First-principles data

formula	symmetry	system	functional	remark	electron affinity [eV]
Ge$_2$SeTe	Cm	(010) facet, 12.1 Å thick film	DFT-LDA	-	4.43
As$_4$TeSe$_5$	-	two-dimensional structure	HSE06@PBE	doubtful	3.43